Simulation summary

BiAuKRb [P2$_1$/m]; r²SCAN; mean distance from the Bi site to its 2 nearest neighbours: 2.746 Å